{"compound": "Li3BiO4", "space_group": "P2/c", "system": "neutral O vacancy (5-fold site), 32-atom cell, from the pure elements", "method": "DFT-LDA", "remark": "doubtful: it includes the strain energy of another functional's geometry", "defect formation enthalpy ΔH_f [eV]": 2.66}
{"compound": "RbCrSe2", "space_group": "R3m", "system": "(11-20) surface, 3.8 Å film", "method": "HSE", "total magnetic moment per atom [μB/atom]": 0.75}
{"compound": "SrPtIn", "space_group": "P213", "system": "(001) surface, 7.0 Å film", "method": "r²SCAN", "density of electronic states g(E) within roughly 0.2 eV on either side of the Fermi level [states/eV per atom]": 0.426}
{"compound": "TiCo6P4", "space_group": "P-6m2", "system": "S substituting for P (6-fold site), 1 in 12", "method": "r2SCAN+rVV10", "substitution energy [eV]": 0.72}
{"compound": "Zr5ScSn2", "space_group": "I4/mmm", "method": "r²SCAN", "density of electronic states g(E) within roughly 0.4 eV on either side of the Fermi level [states/eV per atom]": 1.059, "G_H [GPa]": 44.29, "Young's modulus (Voigt–Reuss–Hill average) [GPa]": 115.7, "mixing enthalpy with respect to Pm-3m Sc3Sn and Pm-3m Zr3Sn [meV atom⁻¹]": -2.843, "Hill-averaged Poisson ratio": 0.306, "longitudinal sound velocity v_l (polycrystalline) [km s⁻¹]": 4.798}
{"compound": "lanthanum yttrium oxide", "space_group": "P-6m2", "system": "strontium replacing lanthanum, 1 out of 6", "method": "PET-MAD-S 1.6 (machine-learned potential)", "substitution energy [eV]": 2.56}
{"compound": "Mg3Y3Ir2Al", "space_group": "P31m", "method": "HISS", "density of electronic states g(E) within roughly 0.4 eV on either side of the Fermi level [states/eV per atom]": 0.473}
{"compound": "Mg3Ir2CuIn3", "space_group": "P-62m", "method": "HSE", "remark": "doubtful", "density of electronic states g(E) within roughly 0.2 eV on either side of the Fermi level [states/eV per atom]": 0.367}
{"compound": "V5Ga3(100) surface", "space_group": "I-4m2", "system": "film thickness 3.6 Å", "method": "GGA-PBEsol", "calculated bandgap energy [eV]": 0.00}
{"compound": "NbCu2(11-20) surface", "space_group": "P6/mmm", "system": "film thickness 8.5 Å", "method": "r2SCAN+SOC", "density of electronic states g(E) within roughly 0.2 eV on either side of the Fermi level [states/eV per atom]": 0.830}
{"compound": "MgLa2Co2(100) surface", "space_group": "C2/m", "system": "film thickness 8.7 Å", "method": "r²SCAN", "workfunction [eV]": 2.81}
{"compound": "In3Au3PdSn2", "space_group": "P3m1", "system": "Sb substituting for Sn (10-fold site), 1 in 8", "method": "GGA-PBEsol", "substitution energy [eV]": 0.39}
{"compound": "La2Rh2In3", "space_group": "C2/m", "system": "(100) surface, 14.1 Å film", "method": "GGA-PBEsol", "surface energy [J m-2]": 1.07}
{"compound": "Li5PbNb2O8", "space_group": "P2", "system": "near pair", "method": "rVV10", "remark": "doubtful: it includes the strain energy of another functional's geometry", "E(pair) − E(isolated defects) [eV]": -1.610}
{"compound": "In6GaPAs6", "space_group": "Imm2", "system": "neutral arsenic vacancy (site 6 of 6), 28-atom supercell, elemental reference states", "method": "r2SCAN+SOC", "remark": "doubtful: it includes the strain energy of another functional's geometry", "defect formation enthalpy ΔH_f [eV]": 2.53}
{"compound": "MgPb3Sn2Te6", "space_group": "P-1", "method": "GGA-PBEsol", "calculated maximum gap around the Fermi energy [eV]": 0.498, "calculated energy separation between the highest filled and lowest empty states [eV]": 0.498}